formula	symmetry	case	functional	remark	result
ordered Cs0.5Rb1.5PtH2	No. 38	-	HISS	-	calculated Eg 2.1 eV
strontium lead tin oxide (Sr2PbSnO6)	No. 14	at 4 GPa	DFT-HSE06	-	calculated Eg 2.6 eV
Rb2Zn2OSe2	No. 12	-	r2SCAN+D3(BJ)	-	static dielectric constant ε0 9
magnesium indium tin arsenide (MgIn2SnAs4)	No. 121	at 2 GPa	SCAN+rVV10	-	volume per atom 27 Å^3/atom
intermetallic AuCu	No. 187	-	DFT-PBEsol	-	elastic tensor component C13 131.4 GPa; elastic tensor component C33 265.8 GPa; elastic tensor component C44 49.50 GPa; VRH Poisson's ratio 0.394; speed of sound (longitudinal, polycrystalline) 3.846 km s⁻¹; polycrystalline transverse sound velocity 1.607 km s⁻¹
Ba2RuBO6	No. 225	-	DFT-HSE06	not the ground state	calculated Eg 1.6 eV
antifluorite Li2Te	Fm-3m	-1% biaxial strain in the (001) plane	DFT-HSE06	-	minimum optical phonon frequency ω_min at the Γ point (imaginary modes negative) 258.1 1/cm
cesium sodium bismuth bromide (CsNa2BiBr6)	No. 146	-	DFT-PBEsol	-	volume per atom 35 Å^3/atom
cesium zinc fluoride (Cs2ZnF4)	No. 139	-	DFT-r2SCAN	-	enthalpy of formation -2.8 eV atom⁻¹
Rb2MgI2Cl2	No. 139	-	DFT-PBEsol	-	volume per atom 38 Å^3/atom
ordered CsCd0.5Hg0.5Sb	No. 187	-	DFT-r2SCAN	-	minimum optical phonon frequency ω_min at the Γ point (imaginary modes negative) 29.01 1/cm
cesium silver zinc telluride (CsAgZnTe2)	No. 119	-	DFT-PBEsol	doubtful	mean electronic dielectric constant ε∞ 7.849; static refractive index n(0) averaged over directions 2.802
CdSnPAs	No. 9	-	DFT (LDA)	-	volume per atom 26 Å^3/atom
Ga2Se2Te	No. 109	+1.5% biaxial strain in the (100) plane	BLYP	-	energy difference ΔE with respect to the unstrained lattice 1.713 meV/atom; mean in-plane stress σ∥ (positive = tensile) 0.621 GPa
ordered Sc0.5Al0.5N	No. 26	-	DFT-r2SCAN	doubtful: it includes the strain energy of another functional's geometry	enthalpy of formation -1.7 eV atom⁻¹
Ni9FeSn2	Immm	-	DFT-PBEsol	-	magnetic moment per atom 0.4 Bohr magnetons per atom
Li5BrI4	I4/mmm	-	mBEEF	doubtful	harmonic mean of the directional hole effective masses 1.082 m0
B2NP	No. 122	+2% uniaxial strain along [100]	PET-OMAD-S (machine-learned potential)	-	direction-averaged lattice contribution to the thermal conductivity at 300 K 180.9 W/(m·K); lattice contribution to the thermal conductivity normal to the c axis at 300 K 192.5 W/(m·K); phonon thermal conductivity along the c-axis at 300 K 157.8 W/(m·K); orientation-averaged phonon thermal conductivity at 300 K for isotopically pure material 193.7 W/(m·K)
barium yttrium gold sulfide (Ba2YAu5S6)	No. 12	-	DFT-r2SCAN	-	conduction-band effective mass 0.48 m0
intermetallic BaMgCu	No. 129	-	HSE12s	-	volume per atom 32 Å^3/atom
TaNbMoSi6	P2	-	PET-MAD-S 1.6 (machine-learned potential)	-	VRH shear modulus G 146.8 GPa; Hill Young's modulus EH 344.9 GPa; VRH Poisson's ratio 0.175; speed of sound (longitudinal, polycrystalline) 7.238 km s⁻¹; polycrystalline transverse sound velocity 4.542 km s⁻¹; Debye temperature derived from elastic moduli 618.4 K
intermetallic ZnAgAl2	No. 123	-	DFT-PBEsol	-	near-Fermi-level density of states (DOS, window half-width ≈ 0.2 eV) 0.336 states/eV per atom; elastic tensor component C11 147.9 GPa; elastic tensor component C12 80.49 GPa; elastic tensor component C13 57.60 GPa; elastic tensor component C33 154.1 GPa; elastic tensor component C44 -2.91 GPa
calcium lanthanum titanium oxide (CaLaTi2O6)	No. 155	-	DFT-HSE06	-	enthalpy of formation -3.3 eV atom⁻¹
magnesium hafnium carbide (MgHf2C)	No. 194	on the lattice of MgTi2C	revTPSS	-	near-Fermi-level density of states (DOS, window half-width ≈ 0.2 eV) 0.757 states/eV per atom